Formula & Symmetry & System & Method & Median group velocity of heat-carrying phonons along the direction of highest thermal conductivity [km s⁻¹] & τ_median of heat carriers along the axis of largest κ [ps] \\
\hline
Sc2CF2 & P-3m1, #164 & 300 K & r2SCAN+rVV10 & 3.5 & 2.8 \\